Simulation summary

| Crystal | Symmetry | Case | Theory | Remark | Result |
|---|---|---|---|---|---|
| LiNZn | - | film, in (110) orientation,, ~10 Å thick, outermost Li replaced by Ag | PBE | - | mean distance to the nearest neighbour 2.077 Å; height between the outermost atoms 10.75 Å; distance from a replaced site to the nearest atom of the rest of the film 2.427 Å |
| orthorhombic NiGe | Pnma | (010) surface, 6.9 Å film | PBEsol | - | mean distance to the nearest neighbour 2.320 Å; distance between the film's outermost nuclei 5.180 Å; shortest distance between two atoms 2.307 Å |
| SiO2 | P21 | (100) surface, 4.4 Å film | PBE | - | mean distance to the nearest neighbour 1.648 Å; distance between the film's outermost nuclei 2.292 Å; shortest distance between two atoms 1.628 Å |
| CoRu₃(001) | C2/m | film thickness 4.6 Å | PBEsol | - | mean distance to the nearest neighbour 2.495 Å; distance between the film's outermost nuclei 2.759 Å; shortest distance between two atoms 2.490 Å |
| NiPtSi₂(010) | Pmc2₁ | film thickness 17.3 Å | PBEsol | - | mean distance to the nearest neighbour 2.317 Å; distance between the film's outermost nuclei 16.04 Å; shortest distance between two atoms 2.263 Å |
| Mo2AsP | Pmc21 | (010) surface, 19.2 Å film | PBE | - | mean distance to the nearest neighbour 2.459 Å; distance between the film's outermost nuclei 17.82 Å; shortest distance between two atoms 2.335 Å |
| AlGaIn₂P₄(11-20) | P3m1 | film thickness 10.1 Å | PBE | - | mean distance to the nearest neighbour 2.427 Å; distance between the film's outermost nuclei 8.887 Å; shortest distance between two atoms 2.301 Å |
| TiCuAl2 | P4/mmm | (110) surface, 6.0 Å film | PBEsol | - | mean distance to the nearest neighbour 2.595 Å; distance between the film's outermost nuclei 4.105 Å; shortest distance between two atoms 2.527 Å |
| GdS(110) | Fm-3m | film thickness 5.9 Å | PBEsol | not the ground state | mean distance to the nearest neighbour 2.709 Å; distance between the film's outermost nuclei 3.987 Å; shortest distance between two atoms 2.652 Å |
| WMoGeSi3 | P4mm | (110) surface, 9.1 Å film | PBEsol | - | mean distance to the nearest neighbour 2.536 Å; distance between the film's outermost nuclei 7.322 Å; shortest distance between two atoms 2.481 Å |
| ordered InSe₀.₅S₀.₅ | Cm | two-dimensional crystal, 2-layer stack | PBE+D3(BJ) | - | mean distance to the nearest neighbour 2.573 Å; height between the outermost atoms 13.71 Å; mean spacing of the layers 8.225 Å |
| Sr2HfTiO6 | I4/m | (100) surface, 11.2 Å film | PBEsol | - | mean distance to the nearest neighbour 2.041 Å; distance between the film's outermost nuclei 10.38 Å; shortest distance between two atoms 1.760 Å |
| NbNi₃(100) | Pmmn | film thickness 4.2 Å | PBEsol | - | mean distance to the nearest neighbour 2.425 Å; distance between the film's outermost nuclei 2.078 Å; shortest distance between two atoms 2.410 Å |
| Fe₂Mn(001) | Fmmm | film thickness 11.9 Å | PBEsol | - | mean distance to the nearest neighbour 2.384 Å; distance between the film's outermost nuclei 9.819 Å; shortest distance between two atoms 2.380 Å |
| CrN₂Ti(110) | P4/mmm | film thickness 4.2 Å | PBEsol | - | mean distance to the nearest neighbour 1.972 Å; distance between the film's outermost nuclei 2.286 Å; shortest distance between two atoms 1.954 Å |
| In | - | (0001) film, about 14 Å thick, with Ag for the outermost In | PBE | - | mean distance to the nearest neighbour 3.031 Å; distance from a replaced site to the nearest atom of the rest of the film 2.945 Å |
| AuCuSn | - | film, in (001) orientation,, ~13 Å thick, outermost Sn replaced by Sb | PBE | - | mean distance to the nearest neighbour 2.747 Å; height between the outermost atoms 10.69 Å; distance from a replaced site to the nearest atom of the rest of the film 2.923 Å |
| ordered WGe₀.₅Si₁.₅(010) | Amm2 | film thickness 6.9 Å | PBE | - | mean distance to the nearest neighbour 2.544 Å; distance between the film's outermost nuclei 5.200 Å; shortest distance between two atoms 2.478 Å |
| ordered Zr₀.₂Ti₀.₈N(001) | Immm | film thickness 7.6 Å | PBE | - | mean distance to the nearest neighbour 2.030 Å; distance between the film's outermost nuclei 6.066 Å; shortest distance between two atoms 1.980 Å |
| AlAsGaN(11-20) | P3m1 | film thickness 5.4 Å | PBE | - | mean distance to the nearest neighbour 2.015 Å; distance between the film's outermost nuclei 4.572 Å; shortest distance between two atoms 1.815 Å |
| fcc Co(111) | - | film thickness 8.0 Å | PBEsol | - | mean distance to the nearest neighbour 2.392 Å; distance between the film's outermost nuclei 5.913 Å; shortest distance between two atoms 2.392 Å |
| C40 CrSi₂(0001) | P6₂22 | film thickness 4.2 Å | PBE | doubtful | mean distance to the nearest neighbour 2.421 Å; distance between the film's outermost nuclei 2.251 Å; shortest distance between two atoms 2.421 Å |
| rutile O₂V(100) | - | film thickness 4.6 Å | PBEsol | doubtful | mean distance to the nearest neighbour 1.775 Å; distance between the film's outermost nuclei 4.215 Å; shortest distance between two atoms 1.772 Å |
| Br₄F₂Mg₃(100) | I4/mmm | film thickness 15.4 Å | PBEsol | - | mean distance to the nearest neighbour 2.261 Å; distance between the film's outermost nuclei 15.53 Å; shortest distance between two atoms 1.867 Å |